Computed values

1. Sc2PN in P4/mmm: PET-OMat-S (machine-learned potential) cell volume per atom 15.4 Å3/atom
2. InGa5P6 in R3: PET-MAD-S 1.6 (machine-learned potential) cell volume per atom 21.1 Å3/atom
3. ordered CdSn0.5Ge0.5P2 in No. 82: HSE06 cell volume per atom 24.0 Å3/atom
4. RbK2Cu3As2 in R-3m: r2SCAN+D4 cell volume per atom 24.6 Å3/atom
5. AgCuSn in No. 107: LDA cell volume per atom 16.8 Å3/atom
6. Sr2CuAg in P4/mmm: PET-OMAD-S (machine-learned potential) cell volume per atom 26.8 Å3/atom
7. Ag5PdSn2 in No. 139: LDA cell volume per atom 17.0 Å3/atom
8. Y3Au2CuAl3 in No. 189: r2SCAN+rVV10 cell volume per atom 20.0 Å3/atom